Simulation summary

YPdPb [P-62m] by r2SCAN => volume per atom 23 Å³/atom